At the rev-vdW-DF2//r²SCAN+rVV10 level, the removal of one surface atom as CCl2(g) on diamond(100)-(2×1), with one H on each dimer atom, after replacing 4.0 H per nm² by Cl (1.01 nm² surface cell) (remark: not checked against measurements; an upper bound) shows a removal energy (at the easiest site found, with any ligands taken from the surface) of 9.31 eV.
According to RPBE//r²SCAN+rVV10, the removal of one surface atom as SiBr4(g) on clean p(2×2)-reconstructed Si(100) surface with asymmetric (buckled) dimers after uptake of 5.1 HBr/nm² (1.18 nm² surface cell) (remark: not checked against measurements; a rebuilt layer, which a real surface needn't reach; an upper bound) has a removal energy (at the easiest site found, with any ligands taken from the surface) of 1.95 eV.
According to HSE06//r²SCAN+rVV10, the removal of one surface atom as CCl4(g) on Cl/4H-SiC(11-20) at 18.6 Cl per nm², starting from the bare surface (1.07 nm² surface cell) (remark: not checked against measurements; a rebuilt layer, which a real surface needn't reach; an upper bound) has a removal energy (at the easiest site found, with any ligands taken from the surface) of 3.98 eV.
At the r²SCAN+rVV10 level, the removal of one surface atom as ZrCl(g) on originally bare ZrN(100) in which 1.2 N per nm² were replaced by 3 Cl apiece (0.84 nm² surface cell) (remark: not checked against measurements; an upper bound) shows a removal energy (at the easiest site found, with any ligands taken from the surface) of 8.33 eV.